DFT results

According to PBEsol, CuNiLi5Si2 [P3m1] has a ΔH_f of -0.3 eV atom⁻¹.
At the r²SCAN with independent particles and HSE06's gap, where absorption reaches 1 per μm level, NaTi2As3O12 [R-3c] (remark: 0.38 eV above the gap) shows an optical absorption edge taken at α = 1 μm⁻¹ of 4.71 eV.
According to r²SCAN+rVV10, AuRbI3 [C2/m] has an electron band mass of 0.24 mₑ.
According to r2SCAN, HfU2 [P6/mmm] has a net magnetic moment μ of 0.0 μB/atom.
According to r²SCAN+rVV10, calibrated, Cs2SnH2F4 [I4/mmm] has a ¹¹⁹Sn Mössbauer isomer shift of 0.76 mm/s.
At the HSE06 level, Al3Ca2O6 [I-43m] shows a calculated minimum direct band gap of 2.00 eV.
According to r2SCAN, In4CaP4 [P-3m1] has a D_calc of 4.54 g/cm³, an energy above the lowest-energy combination of other phases of 34 meV/atom and an energy of cohesion of 3.37 eV atom⁻¹.
At the HSE06 level, AgAuO2 [P21/c] shows a volume of 15 Å³ per atom.